Calculations on Al5GaP2As4 (space group C2) with DFT (PBEsol) yield a volume of 17.5 Å³ per atom. With DD-PBE0, we obtain for Ga substituting for Hg in Mg2CdHgTe4 (space group P3m1) (1 in 4) a theoretical gap between the highest occupied and lowest unoccupied levels of 0.000 eV. With DFT (LDA), we obtain for a neutral O interstitial in CsRbHOCl (space group Cm) (30-atom cell, from the pure elements) (remark: doubtful: it includes the strain energy of another functional's geometry) an E<sub>f</sub> of 0.10 eV. With DFT (r2SCAN), we obtain for GaInSb<sub>2</sub> (space group C222) an a of 3.240 Å, a b-axis length of 7.890 Å and a length of lattice vector c of 8.008 Å. With DFT (PBEsol), we obtain for Ta2TiNi3Al18 (space group C2) a density of states within about 0.4 eV of the Fermi energy of 0.372 states/eV per atom and a ΔE<sub>mix</sub> vs. C2 TiNiAl<sub>6</sub> and C2 TaNiAl<sub>6</sub> of 0.849 meV/atom. Calculations on the neutral Y<sub>Ir</sub> defect in InIrY<sub>2</sub> (space group P4/mmm) (32-atom cell) with r2SCAN-L yield a density of states within about 0.4 eV of the Fermi energy of 0.631 states/eV per atom. Calculations on the neutral Vac<sub>Rh</sub> defect (11-fold site) in AlGa<sub>2</sub>Rh<sub>4</sub>Y (space group R-3m) (32-atom cell, from the pure elements) with hybrid DFT (HSE06) (remark: doubtful: it includes the strain energy of another functional's geometry) yield an E<sub>f</sub> of 1.47 eV. Calculations on the (100) surface of ZrAu2 (space group I4/mmm) (3.5 Å film) with DFT (LDA) yield an electron work function of 4.47 eV. Calculations on Rh substituting for Cu in Cu2Al3 (space group P-3m1) (1 in 18) with DFT (r2SCAN) yield an a of 4.114 Å, a length of lattice vector c of 4.979 Å, a mean dopant–neighbour distance over the 11 closest atoms of 2.603 Å and an atomic volume change ΔΩ/Ω<sub>0</sub> of 0.332 %. Calculations on the Pb<sub>Bi</sub> defect in Bi<sub>2</sub>Na (space group Fd-3m) (1 in 16) with DFT (LDA) (remark: doubtful) yield a density of states within about 0.4 eV of the Fermi energy of 0.277 states/eV per atom. With DFT (r2SCAN), we obtain for the (001) surface of K2TeSe3 (space group P21/c) (12.5 Å film) an IP of 5.47 eV. With DFT (PBEsol), we obtain for the neutral Vac<sub>Ag</sub> defect (next to 5 Ag and 7 Pd) in Ag<sub>5</sub>Pd<sub>7</sub> (space group Pmm2) (36-atom cell, Pd-rich) an E<sub>f</sub> of 1.38 eV.